Compound & Space group & Theory & Result \\
\hline
InSn2ICl4 & I4/mcm & hybrid DFT (HSE06) & calculated minimum direct energy gap 2.56 eV \\
LaAgMo2O8 & I-4 & hybrid DFT (HSE06) & calculated bandgap energy 4.01 eV \\